DFT results

When ScBr [R-3m] (no spin) is calculated with r²SCAN+D4, the volume per atom is 26 Å³/atom.
We ran DFT-r2SCAN on a RhSnTi(100) slab [F-43m, cubic] and found that its vacuum work function is 4.1 eV.
When B4Ca2CoRu3 [P-4m2, tetragonal] is calculated with DFT-r2SCAN, the B0 is 97 GPa.
When a rock-salt lanthanum monosulfide(100) slab [Fm-3m, cubic] is calculated with DFT-PBEsol, the vacuum work function is 2.3 eV. As measured, LaS (phase not stated) has a work function of 4.15 eV (1700 K, thermionic emission).
We ran DFT-r2SCAN on Cu3DyS3 [R-3, rhombohedral] (remark: 4f levels left out) and found that its theoretical energy gap is 1.5 eV. In experiments on Cu3DyS3 (trigonal, P-3), the band gap is 1.6 eV (conductivity).
We ran DFT-r2SCAN on NbVCo [Amm2] and found that its B0 is 195 GPa.
We ran DFT-r2SCAN on CPtTi3 [Imma, orthorhombic] and found that its enthalpy of formation is -0.9 eV per atom.
We ran DFT-r2SCAN on Ni3O2(BO3) [Pbam] and found that its enthalpy of formation is -1.6 eV per atom.
When HfRu4Ti3 [R-3m, rhombohedral] is calculated with DFT-r2SCAN, the B0 is 223 GPa.
When a Co2Fe7Lu3(01-12) slab [R-3m, rhombohedral] is calculated with DFT-r2SCAN, the vacuum work function is 3.8 eV.
When Cu2S2SeSn [Cmc21, orthorhombic] is calculated with QSGW, the theoretical energy gap is 1.0 eV.
When a HgIn2Se3(0001) slab [P3m1, trigonal] is calculated with r²SCAN+rVV10, the surface energy is 0.2 J/m2.